First-principles data

| Crystal | Space group | Case | Functional | Remark | Isotropic hyperfine parameter a for ²⁷Al [MHz] | ²⁷Al anisotropic hyperfine constant b (A∥ = a + 2b) [MHz] |
|---|---|---|---|---|---|---|
| wurtzite aluminum nitride | - | Y_Al-Be_Al complex, charge 0, spin 1/2, about C1 symmetry, nucleus: Al with 4 N at 1.85 to 1.92 Å, 1.92 Å from the atom with the most spin | DD-PBE0 on HSE06 geometries | the isotropic part lacks core polarization | -23.2 | 0.60 |
| α-Al2O3 | R-3c | Ge on Al's site next to La on Al's site, charge +2, spin 1/2, about C1 symmetry, nucleus: Al with 6 O at 1.78 to 2.24 Å, 2.24 Å from the atom with the most spin | PBEsol on HSE06 geometries | the isotropic part lacks core polarization | -11.9 | -0.53 |